Simulation summary

Task: estimate the r2SCAN+rVV10 result for the etch step (*Si)2(*SiF)SiF + F2(g) → (*Si)(*SiF)SiF2 + *SiF (F2 breaking the Si-Si back bond) on (2×1)-reconstructed Si(100) carrying one F on every dimer atom (1.18 nm² cell).
Answer: length of the new Si-F bond in the product (shorter of two) 1.58 Å and length of the new Si-F bond in the product (longer of two) 1.63 Å

Q: What does r2SCAN+rVV10 give for the etch step (*N)2(*NH)SiF + HF(g) → (*N)(*NH)SiF2 + *NH (HF breaking the Si-N back bond (to *N)) on OH/NH-terminated β-Si3N4(0001) (6.0 OH/nm², 6.0 NH/nm²) (1.50 nm² cell) (remark: the surface is metastable, as it has a lower form)?
A: The length of the new Si-F bond in the product is 1.60 Å and the length of the new N-H bond in the product is 1.01 Å.